- amorphous InGaZnO4 (a-InGaZnO4), In atom (neighbours O at 2.09, 2.17, 2.19, 2.20 and 2.20 Å; nearest metal Zn at 2.89 Å; 2.5 Å from the defect) at an O vacancy (charge +2; the missing O was bonded to 2 In and 1 Ga; nearest metals Ga at 2.4 Å, In at 2.5 Å, In at 2.5 Å, Ga at 3.0 Å and Zn at 3.1 Å): r2SCAN ΔSCF (remark: not checked against measurements; a learned potential made the glass; without the cell's charged background, about 0.2 eV higher per unit of positive charge) core-level In 3d binding-energy shift (relative to its element's mean in the defect-free film) 0.43 eV
- amorphous oxide with a metal composition of In:Ga:Zn = 2:1:1, In atom (with a share of the trapped electrons; neighbours O at 2.11, 2.17, 2.20 and 2.21 Å; nearest metal In at 2.86 Å; 3.76 Å from the defect) at an O vacancy holding one H (charge -1; as H on metal; the missing O was bonded to 1 In and 2 Ga; nearest metals Ga at 1.9 Å, In at 2.0 Å, Ga at 2.7 Å, Zn at 3.1 Å and Zn at 3.3 Å): HSE06 ΔSCF on r2SCAN geometries (remark: not checked against measurements; a learned potential made the glass; it may ionize in a larger cell; metals trap two of the electrons, and in HSE06 such forms are almost never as stable as charge +1; without the cell's charged background, about 0.2 eV higher per unit of positive charge) core-level In 3d binding-energy shift (relative to its element's mean in the defect-free film) -0.66 eV
- Al2O3 on In3GaZn2O8 (both amorphous), In atom (bonded to 6 O at 2.07 to 2.46 Å; 6.8 Å into the amorphous In3GaZn2O8 from the interface) in a stack: HSE06 ΔSCF (remark: atoms' shifts narrowly missed their lab check; one small model of the interface) core-level In 3d binding-energy shift (relative to the mean line inside the amorphous In3GaZn2O8) -0.01 eV
- bixbyite In2O3 [Ia-3], F on O's site next to a vacancy of O, charge +1, atom: In with 4 O at 2.12 to 2.28 Å and 1 F at 2.52 Å, 1.9 Å from the defect: r2SCAN ΔSCF (remark: such values missed their lab check, which had only other elements; less sure, as charge may have moved towards the hole) core-level In 3d binding-energy shift (relative to the same site in the perfect crystal) 0.13 eV, core-level In 3d binding-energy shift (relative to the mean over In's sites in the perfect crystal) 0.14 eV, final-state (screening) part of the In 3d shift (relative to the same site in the perfect crystal) -0.76 eV